Calculated properties

Formula & Space group & System & Theory & Remark & Normal Hall coefficient at 295 K (low field along a, negative for n-type conduction) [×10⁻¹⁰ m³/C] & low-field Hall coefficient R$_0$ for H ∥ b at T = 295 K [×10⁻¹⁰ m³/C] & R$_H$ (ordinary, B → 0, B ∥ c, T = 295 K, negative if electron-like) [×10⁻¹⁰ m³/C] & Ordinary Hall coefficient R$_0$ in the weak-field limit at 295 K, averaged over directions (negative for electron-like carriers) [×10⁻¹⁰ m³/C] \\
\hline
orthorhombic In$_5$Y$_3$ & Cmcm, #63 & r²SCAN geometry, b < a < c setting & PBEsol + Boltzmann transport with a constant relaxation time & the same calculation in r2SCAN missed its lab check on Hall coefficients for a constant mean free path; the mean Hall coefficient's sign depends on the scattering that is assumed & -1.36 & -5.72 & -5.06 & -4.05 \\